First-principles data

HfLiPbRh (space group F4̄3m, cubic) was studied in PET-MAD-S 1.6 (machine-learned potential), where its lowest optical phonon frequency at Γ (imaginary shown as negative) equals 125.1 cm⁻¹.
Within DFT (r2SCAN), RbK2ReO4 (space group I-4) (at 15 GPa) (remark: without LO-TO splitting) is found to have a highest-frequency Γ mode without LO–TO splitting of 923 cm⁻¹.